the gas-phase ligand exchange MoO2I2 + TiCl4 → MoO2ClI + TiCl3I by ωB97X-D3(BJ) → relative entropy ΔS of the singlet TS in step 2 of 2 at 298 K and 1 bar (separated reactants as zero) -172.6 J/(mol K), ZPE contribution to ΔH‡ referenced to infinitely separated reactants (singlet channel, step 2 of 2) 1.4 kJ mol⁻¹
the gas-phase oxidative addition NiCl2 + N2H4 → Ni(NH2)2Cl2 by ωB97X-D3(BJ) (ωB97X-V for some structures) (remark: spin-contaminated) → entropy of activation at 298 K and 1 bar from the separated reactants, singlet pathway -154.0 J/(mol K), zero-point term in the enthalpy of activation for the singlet pathway, referenced to separated reactants -11.8 kJ mol⁻¹